At the MACE-MPA-0 (machine-learned potential) level, Ir3Cu2 (R-3m) shows a volume of 13.7 Å³ per atom.